DFT results

[TaO(NH3)(OH)3(H2O)](aq), octahedral, singlet
functional: B3LYP-D4/C-PCM with 12 explicit outer waters
average Ta–N distance for coordinated ammonia: 2.326 Å
average Ta–O(oxo) bond length: 1.802 Å
mean Ta–O(hydroxo) distance: 1.976 Å
mean Ta–O(water) bond distance: 2.307 Å
number of solute–outer water hydrogen bonds with the solute as donor: 5
number of hydrogen bonds accepted from outer-sphere water molecules: 5